DFT results

Crystal & Symmetry & Method & Result \\
\hline
NiPtTe$_{10}$ & C2/m & r2SCAN & average distance from Pt to its 6 nearest neighbors 2.721 Å; average distance from Ni to its 6 nearest neighbors 2.632 Å \\
Ba8PdPtP2 & C2/m & r2SCAN & average distance from Pt to its 6 nearest neighbors 3.164 Å; average distance from Pd to its 6 nearest neighbors 3.198 Å \\
Ir$_{2}$O$_{8}$PdPt & Immm & r2SCAN & average distance from Pt to its 6 nearest neighbors 1.997 Å \\
Pt$_{3}$S$_{4}$Se$_{2}$SnTe$_{2}$ & Cm & r2SCAN+D3(BJ) & average distance from Pt to its 6 nearest neighbors 2.514 Å; average distance from Sn to its 6 nearest neighbors 2.660 Å \\
Ag$_{2}$Au$_{3}$La$_{2}$Pd$_{4}$Pt & Pm & r2SCAN & average distance from Pt to its 6 nearest neighbors 2.722 Å; average distance from Au to its 6 nearest neighbors 2.729 Å \\
As$_{4}$PdPt & P2$_{1}$/c & PBEsol & average distance from Pt to its 6 nearest neighbors 2.497 Å; average distance from Pd to its 6 nearest neighbors 2.495 Å \\